First-principles data

the first transition state in the aqueous cleavage of the Si-Ge bond of Si(OH)3-Ge(GeH3)3 (a cluster model of SiGe) by HF2⁻, 3 further explicit waters, etchant at 1 mol/L, associative path; at this point: Si-F forms
functional: ωB97M-V/SMD//B3LYP-D4
Si-Ge WBO (bond to leaving group): 0.85
IAO charge on the central Si atom: 1.60 e
charge of the departing Ge atom in the intrinsic atomic orbital basis: -0.21 e
WBI of the forming Si–F bond: 0.18